DFT results

At the PET-MAD-S 1.6 (machine-learned potential) level, tetragonal diindium pentatelluride (In<sub>2</sub>Te<sub>5</sub>) (space group I4/m) shows a lowest ω<sub>opt</sub>(Γ) (< 0 if imaginary) of 43.79 cm-1.
According to DFT (LDA), cubic K<sub>3</sub>NaS<sub>2</sub> (space group Fd-3m) (lattice parameters set to NaAg<sub>3</sub>S<sub>2</sub> values) (remark: without LO-TO splitting) has a highest-frequency Γ mode without LO–TO splitting of 377 cm-1.